{"formula": "Cd1 Ge1 In1 Se4 Tl1", "sg": "I222", "xc": "DFT-PBEsol", "remark": "doubtful: the cell and its end members may not have kept one structure", "ΔE_mix vs. I-42m Tl2CdGeSe4 and I-42m In2CdGeSe4 [meV/atom]": 1.128}